BEEF-vdW on rescaled rev-vdW-DF2 geometries run on Si-terminated IrSi(011) surface with one Si atom at 2.7 Å depth replaced by Pd, axes chosen so that b < a < c (remark: the same calculation in rev-vdW-DF2 missed its lab check on pure metals; reference state: a whole plane shifted sideways, so it may depend on the slab's size) finished: segregation energy ΔE_seg referenced to a like site 4.5 Å beneath the surface (negative values favour this site) = -0.05 eV
GGA-PBEsol run on rock salt GaN with Be on 16.7% of the cation sites and Ge on 16.7% of the cation sites, stress-free, one quasi-random Ga32Be8Ge8N48 cell (remark: the same calculation in HSE06 missed its lab check) finished: calculated band-gap energy (counting any defect levels) = 1.10 eV
PBEsol ΔSCF on r2SCAN+rVV10 geometries run on pristine Al(111), Cl atom (bonded to Ta; Cl-Ta 2.37 Å) of intact adsorbed TaCl5, surface concentration Γ = 0.91 nm⁻² (remark: not checked against measurements; a charge-transfer final state, so the main line may lie higher) finished: ΔEB(Cl 2p3/2) + Φ(adsorbate-free surface), relative to the average over 5 Cl bonded to Ta in gaseous TaCl5 = -4.31 eV
HSE run on hexagonal lanthanum oxide (P-3m1), Hf-H pair (Hf_La–H_i), lowest formation energy configuration for each q (remark: not checked against measurements) finished: minimum principal component of the elastic dipole tensor for q = 0 (positive = expansive) = -3.4 eV, second-largest principal component of the elastic dipole tensor for charge state 0 (positive if the defect expands the lattice) = -0.6 eV, P1 in the 0 charge state (elastic dipole principal values ordered P1 ≥ P2 ≥ P3, positive for dilatation of the crystal) = 4.0 eV
r2SCAN on HSE06 geometries run on monoclinic gallium oxide, C-Ca pair (CO–CaGa), charge 0, spin 1/2, on the O site with 3 Ga at a mean 1.91 Å and the Ga site with 6 O at a mean 2.00 Å, about C1 symmetry, nucleus: O with 3 Ga at 1.83 to 1.99 Å, 2.71 Å from the atom with the most spin (remark: in a test radical the isotropic part was over 25% off the all-electron value) finished: a_iso(¹⁷O) = -24.2 MHz, anisotropic part b of the ¹⁷O hyperfine interaction (A∥ = a_iso + 2b) = -5.04 MHz
PBEsol + spin-orbit coupling + Landauer transport run on Σ17 (530)[001] symmetric tilt boundary in bcc tungsten containing fluorine impurities, solute in place of W, solute density per area 1.14 nm⁻² (remark: the same calculation in r2SCAN missed its lab check on pure metals' clean boundaries; may not be converged) finished: RA_doped − RA_clean = -0.060 fΩ m², specific resistance (resistance × area) = 1.56 fΩ m², average electron reflection coefficient = 55.0 %, specific Landauer conductance (per unit area) = 0.3514 ×10¹⁵ S/m²
DD-r2SCAN run on wurtzite aluminum nitride (P6_3mc), Be-Y pair (BeAl–YAl), lowest formation energy configuration for each q (remark: not checked against measurements) finished: relaxation volume ΔV_rel of the 0 charge state = 7.2 Å^3, strain derivative of the formation energy in charge state 0 under tensile biaxial strain in the (001) plane = -174 meV/%, lowest slope of formation energy vs. tensile strain among defect orientations, uniaxial stress along [100], charge 0 = -89 meV/%, strain derivative of the defect formation energy for uniaxial stress along [100] (tensile strain positive), charge state 0, maximum over defect orientations = -38 meV/%
r2SCAN+rVV10 run on α-cristobalite SiO2(101) with 4.9 single silanols per nm², gain peak (mostly the O-C stretch of CH3 bonded to O) in the infrared difference spectrum (after less before, reacting groups only, field normal to the surface, 20 cm-1 line width) of the step O-HfCl3* + MeOH → O-HfCl2(OMe)* + HCl (earlier: HfCl4 binds at O-H and loses Cl as HCl), 1.6 nm² cell (remark: such values missed their lab check in r2SCAN+rVV10; the product may have lower forms) finished: vibrational frequency in the harmonic approximation = 1113 cm⁻¹